Computed values

Calculations on H2 adsorbed on a full inhibitor layer of pyrrole (bound by pyrrole → C4H4N* + ½ H2; 4.7 per nm²) on bare W(110) slab (surface cell area 1.48 nm², p = 10 Pa) with transition-state theory on rev-vdW-DF2//r2SCAN+rVV10 (remark: r2SCAN+rVV10 missed its lab check on layers' densities and losses) yield a log10 θeq of the intact molecule at 250 °C, neglecting reactions of -9.7.